{"compound": "WV2Si6", "space_group": "C222, #21", "method": "SCAN", "remark": "doubtful: it includes the strain energy of another functional's geometry", "formation energy [eV per atom]": -0.37}
{"compound": "cubic K2SiH6", "space_group": "Fm-3m, #225", "method": "GGA-PBEsol", "formation energy [eV per atom]": -0.23}
{"compound": "CaSi2", "space_group": "P4_332, #212", "method": "SCAN", "remark": "doubtful: it includes the strain energy of another functional's geometry", "formation energy [eV per atom]": -0.35, "experiment": "CaSi2 (R-3m): formation enthalpy = -151 kJ/mol"}
{"compound": "ZrSb2", "space_group": "I4/mcm, #140", "method": "MS-B86bl", "formation energy [eV per atom]": -0.60}
{"compound": "Ag8InSn3", "space_group": "Imm2, #44", "method": "SevenNet-0 (machine-learned potential)", "formation energy [eV per atom]": -0.03}
{"compound": "Mg2Cd3S3Te2", "space_group": "R3m", "method": "PET-OMat-S+D3(BJ) (machine-learned potential)", "formation energy [eV per atom]": -0.76}
{"compound": "MgCdGe2Bi3As", "space_group": "P1", "method": "GGA-PBEsol", "formation energy [eV per atom]": 0.08}
{"compound": "CdSnPAs", "space_group": "R3m, #160", "method": "LDA", "formation energy [eV per atom]": -0.03}
{"compound": "Al5NP3As", "space_group": "Imm2, #44", "method": "GGA-PBEsol", "formation energy [eV per atom]": -0.57}
{"compound": "NaAlH4", "space_group": "Cmcm, #63", "method": "optB88-vdW", "formation energy [eV per atom]": -0.24, "experiment": "NaAlH4 (I41/a): formation enthalpy = -27 kcal/mol, or -0.195 eV/atom (298 K, crystalline)"}
{"compound": "LiTiNO", "space_group": "P-6m2, #187", "method": "r²SCAN", "formation energy [eV per atom]": -2.19}
{"compound": "Ca4BiTeSBr", "space_group": "I-4m2, #119", "method": "GGA-PBEsol", "formation energy [eV per atom]": -1.61}
{"compound": "NiBiTe", "space_group": "Pmn2_1, #31", "method": "HSE", "formation energy [eV per atom]": -0.22}
{"compound": "SnSiC3", "space_group": "R-3m, #166", "method": "optB88-vdW", "remark": "doubtful: it includes the strain energy of another functional's geometry", "formation energy [eV per atom]": 0.80}
{"compound": "SrCaZrPbO6", "space_group": "R3, #146", "method": "MS-PBEl", "formation energy [eV per atom]": -2.46}
{"compound": "RbKSn2Sb2", "space_group": "P4mm, #99", "method": "GGA-PBEsol", "formation energy [eV per atom]": -0.25}
{"compound": "ZrSe2I2", "space_group": "C2/m", "method": "LDA", "formation energy [eV per atom]": -1.15}
{"compound": "NaLi2S9", "space_group": "Imm2, #44", "method": "GGA-PBEsol", "formation energy [eV per atom]": -0.46}
{"compound": "FePb3SeTe3", "space_group": "R3m, #160", "method": "r²SCAN", "remark": "not the ground state", "formation energy [eV per atom]": -0.33}
{"compound": "MgZrRuCu", "space_group": "P4mm, #99", "method": "PET-OMat-S (machine-learned potential)", "formation energy [eV per atom]": -0.24}
{"compound": "HgMg3STe3", "space_group": "Amm2, #38", "method": "GGA-PBEsol", "formation energy [eV per atom]": -0.70}
{"compound": "Zr2Pt3In2", "space_group": "R-3m", "method": "GGA-PBEsol", "formation energy [eV per atom]": -0.74}
{"compound": "Be2SnSiP4", "space_group": "I-4, #82", "method": "PET-OMat-S (machine-learned potential)", "formation energy [eV per atom]": -0.31}
{"compound": "Hf4SiGe3", "space_group": "Pm, #6", "method": "LDA", "remark": "doubtful: it includes the strain energy of another functional's geometry", "formation energy [eV per atom]": -0.77}
{"compound": "A15 Zr3Sn", "space_group": "Pm-3n, #223", "method": "r2SCAN-L", "formation energy [eV per atom]": -0.35}
{"compound": "In4N3As", "space_group": "P3m1, #156", "method": "GGA-PBEsol", "formation energy [eV per atom]": 0.10}
{"compound": "AlGaSe5", "space_group": "I-4, #82", "method": "rSCAN", "formation energy [eV per atom]": -0.57}
{"compound": "Pb2Zn3Se4Te", "space_group": "R3m, #160", "method": "vdW-DF-cx", "remark": "doubtful: it includes the strain energy of another functional's geometry", "formation energy [eV per atom]": -0.42}
{"compound": "TiMnRhSn", "space_group": "F-43m", "method": "RPA@r2SCAN", "formation energy [eV per atom]": -0.52}
{"compound": "AgBPbO4", "space_group": "I-4, #82", "method": "MS-PBEl", "formation energy [eV per atom]": -1.07}
{"compound": "MgZr2Au3", "space_group": "P4/mmm, #123", "method": "GGA-PBEsol", "formation energy [eV per atom]": -0.57}
{"compound": "SrPbF6", "space_group": "R-3m, #166", "method": "PET-MAD-S 1.6+D3(BJ) (machine-learned potential)", "formation energy [eV per atom]": -2.94}